Simulation summary

Within r²SCAN, LiScS2 in R-3m is found to have a volume per atom of 17.9 A^3/atom. Within r²SCAN, CsSr3Nb8O16 in P21/m is found to have a volume per atom of 14.1 A^3/atom. Within r2SCAN+U+rVV10, Cu13O7 in P2/c is found to have a volume per atom of 12.6 A^3/atom. Within HSE06+D3, In2P2Se3S5 in Cm is found to have a volume per atom of 22.9 A^3/atom.